DFT results

* MoLa2CaO6 (001) surface [P2_1/c, #14], 2 O termination above CaMo, from the bulk band edges: r²SCAN+U ionization energy 3.82 eV
* Ru2Y2O7 (110) surface [Fd-3m, #227], half a layer of YRu termination above 2 O, from the bulk band edges: HSE06 ionization energy 5.32 eV
* Cu2InAlSeS3 [P1], (010) surface, ending in Cu over S, from the bulk band edges: HSE06 ionization energy 6.04 eV
* K2SrCuN6O12 (100) surface [Fmmm, #69], N termination above K2O4, from the bulk band edges: HSE06 ionization energy 6.31 eV
* Al2Ba2S5 (110) surface [C2/c, #15], S termination above Ba, from the bulk band edges: r²SCAN+rVV10 ionization energy 5.59 eV
* SnInCo3S2 (01-15) surface [R-3m, #166], half a layer of CoSn termination above S, from the bulk band edges: r2SCAN ionization energy 4.74 eV
* MnSrF6 (0001) surface [R-3, #148], half a layer of Sr termination above 3 F, from the bulk band edges: r²SCAN+U ionization energy 8.96 eV
* DyTlTe2 (10-14) surface [R-3m, #166], Te termination above TlDy, from the bulk band edges: HSE06 (remark: 4f levels left out) ionization energy 4.06 eV
* Bi5Ga3Cl12 [R-3c], (10-14) surface, ending in Cl over Ga, Cl, Cl, BiCl, Cl, Cl and Bi, from the bulk band edges: r²SCAN+rVV10 ionization energy 7.19 eV
* HgCd3Te4 [P-43m], (210) surface, ending in Hg (out of HgCd) over half a plane of Te, half a plane of Cd and 2 Te, from the bulk band edges: HSE06 ionization energy 5.37 eV
* MgSrGe (101) surface [Pnma, #62], SrGe termination above Sr, from the bulk band edges: r2SCAN ionization energy 2.54 eV
* inverse perovskite Sr3GeO (100) surface [Pnma, #62], 2 Sr termination above Ge, from the bulk band edges: HSE06 ionization energy 1.75 eV